1. the reaction MoO2Br2* → MoO2Br* + Br* on Mo(110) precovered with 6.2 O per nm², 1.12 nm² cell: harmonic transition-state theory on RPBE//rev-vdW-DF2 (remark: the layer rearranges into a higher form than its reference, and a lower one may exist; may be too fast, as any rise to the separated fragments isn't counted) log10 of the reaction probability per collision from the gas (300 °C, if the layer doesn't block it) 0.0